Calculated properties

| Compound | Case | Functional | Remark | Result |
|---|---|---|---|---|
| gaseous SnH3(NHMe)⁺ | doublet, cation of: trihydrido(methylamido)tin | ωB97X-D3(BJ) | - | zero-point vibrational energy (ZPVE) 1.994 eV |
| Si | B-Pt pair (B_Si–Pt_Si), charge 0, spin 1/2, about C3v symmetry, nucleus: B with 3 Si at 2.06 to 2.07 Å and 1 Pt at 2.16 Å, part of the defect and with the most spin | HSE06 hybrid DFT | in a test radical the isotropic part was over 25% off the all-electron value | ¹¹B isotropic HFCC 24.0 MHz; axial part b of the boron-11 hyperfine tensor (where A∥ = a + 2b) 16.5 MHz |
| amorphous In-Ga-Zn oxide (In:Ga:Zn = 1:3:6) | Zn atom (bonded to 5 O; 3.78 Å from the defect) at interstitial H (charge +1; as a hydroxyl; nearest metals Ga at 2.3 Å, Zn at 2.5 Å, In at 2.6 Å, In at 2.9 Å and Ga at 2.9 Å) | r2SCAN meta-GGA | such values missed their lab check; a learned potential made the glass | zinc-67 quadrupolar coupling C_Q 14.4 MHz; electric field gradient asymmetry parameter 0.82 |
| H_i defect in amorphous In-Ga-Zn oxide, cation ratio In:Ga:Zn = 4:1:1 | - | HISS | a learned potential made the glass; not checked against measurements | between-sample standard deviation of the +1/-1 thermodynamic transition level, with each charge state at its energetically most favorable site and the -1 state restricted to the hydride 0.22 eV |
| (10-14) MgCl2 | reaction Mg* + CO(g) → Mg(CO)* at a top Mg atom (originally bonded to 5 Cl), A = 1.56 nm² per surface cell | rev-vdW-DF2//r²SCAN+rVV10 | not checked against measurements | reaction energy of the ligand's uptake -0.38 eV |
| Si2Cl6 bound to the silicon-terminated (10-11) face of hexagonal-phase MoSi2 | - | RPBE//rev-vdW-DF2 | the same calculation in rev-vdW-DF2 missed its lab check | adsorption energy E_ads (negative = bound) 0.34 eV; formation energy relative to HCl(g), SiH4(g) and H2(g) -3.68 eV |
| glassy InGaZnO4 | In atom (bonded to 5 O; to 6 O without the defect; 2.25 Å from the defect) at an O vacancy (charge +2; the missing O was bonded to 3 In and 1 Ga; nearest metals Ga at 2.1 Å, In at 2.3 Å, In at 2.4 Å, In at 2.5 Å and Zn at 3.1 Å) | HSE06 on r²SCAN geometries | such values missed their lab check, which had only other elements; a learned potential made the glass; includes a lasting rearrangement of the glass | ¹¹⁵In quadrupolar coupling constant C_Q -190 MHz |
| bare Rh(111) | reaction OMe* → O* + CH3* (ligand's decomposition on a metal; following MeOH → OMe* + H), 0.99 nm² cell | transition-state theory on rev-vdW-DF2//r²SCAN+rVV10 | its electronic state is in doubt; r2SCAN+rVV10's magnetism here may be an artefact | log10 of the rate constant in s⁻¹ at 100 °C -4.6; log10 of the rate constant in s⁻¹ at 200 °C -0.9; log10 of the rate constant in s⁻¹ at 300 °C 1.6; log10 of the rate constant in s⁻¹ at 400 °C 3.3 |
| gas-phase reaction SiHMe(OEt)2 + H2O → SiMe(OH)(OEt)2 + H2 | - | PBE0-D3(BJ) | - | enthalpy of reaction at 298 K -100.7 kJ mol⁻¹; ΔrS(298 K, 1 bar) -24 J/(mol K) |
| α-cristobalite SiO2(101) slab terminated by 2.4 Me3SiO and 2.4 OH groups per nm² of surface | C atom (in C4H12N2Sn, which has no bond to the surface; bonded to 3 H and N; one of 4 alike) of reacted Sn(NMe2)4 (split into C4H12N2Sn (with no bond to the surface), C2H6N (on Si) and C3H9N (with CH3 from the slab, with no bond to the surface)), coverage = 0.61/nm2 | HSE06 ΔSCF on r²SCAN+rVV10 geometries | not checked against measurements; one of several forms of this termination; other products may be lower | C 1s core-electron binding energy shift (ΔCEBE) relative to C attached to 3 H and one N in gaseous Sn(N(CH3)2)4 -1.08 eV |
| elementary step H2O* + O* → 2OH* on CoAl(110) with mixed Al/Co termination | - | harmonic transition-state theory on r²SCAN+rVV10//rev-vdW-DF2 | the same calculation in rev-vdW-DF2 missed its lab check on barriers; a lower minimum lies just before the saddle; the slab's lower magnetic state isn't used | log10 k_fwd (s⁻¹ per site, unit coverages) at 200 °C 13.0; log10 k_fwd (s⁻¹ per site, unit coverages) at 300 °C 13.1; log10 k_fwd (s⁻¹ per site, unit coverages) at 400 °C 13.1 |
| unimolecular gas-phase decomposition of RuH(CO)4 to RuH(CO)3 + CO | - | ωB97M-V//ωB97X-D3(BJ) | not checked against measurements | D_0 1.26 eV |
| isolated Na⁰–Sn⁰ atom pair | lowest potential curve found, separated-atom asymptote set to zero | scalar-relativistic MP2 | not checked against measurements | interaction energy at a separation of 0.6 Å 608.5 eV; interaction energy at a separation of 0.7 Å 373.0 eV; interaction energy at a separation of 0.8 Å 240.8 eV; interaction energy at a separation of 0.9 Å 154.7 eV; interaction energy at a separation of 1 Å 97.58 eV; interaction energy at a separation of 1.1 Å 61.98 eV |
| hydroxylated m-ZrO2(-111) with 4.5 bridging OH/nm² | reaction O-H* + Ru(chd)(CO)3 → O-Ru(CO)3(chd·H)* (Ru(chd)(CO)3 = tricarbonyl(1,3-cyclohexadiene)ruthenium), 10 Pa gas pressure, 1.33 nm² cell | transition-state theory on optB88-vdW//r²SCAN+rVV10 | r2SCAN+rVV10 missed its lab check on sticking probabilities; a lower path may exist; the product can fall back, so it assumes a further step that takes 1 s; with estimated vibrations | base-10 logarithm of the per-site net rate in s⁻¹ at 150 °C, assuming no competing reactions -16.5; base-10 logarithm of the per-site net rate in s⁻¹ at 250 °C, assuming no competing reactions -14.0; base-10 logarithm of the per-site net rate in s⁻¹ at 350 °C, assuming no competing reactions -12.7; base-10 logarithm of the per-site net rate in s⁻¹ at 450 °C, assuming no competing reactions -13.1 |
| gaseous SiCl3(NH3) | name: amminetrichlorosilicon | ωB97M-V//ωB97X-D3(BJ) | - | Cl(3p) character of the hole left by vertical ionisation 29 %; Si(3s) character of the hole left by vertical ionisation 28 %; Si(3p) character of the hole left by vertical ionisation 27 %; N(2p) character of the hole left by vertical ionisation 8 %; vacated-MO fraction outside the free atoms' occupied AO shells (vertical ionization) 5 %; RMS radius of the orbital vacated by vertical ionization 1.9 Å |
| AlBr adsorbed on W(110) | - | detailed balance with unit sticking on rev-vdW-DF2 | this method missed its lab check on binding energies | desorption rate constant at 200 °C, log10(k/s⁻¹) -13.7; desorption rate constant at 300 °C, log10(k/s⁻¹) -8.5; desorption rate constant at 400 °C, log10(k/s⁻¹) -5.0 |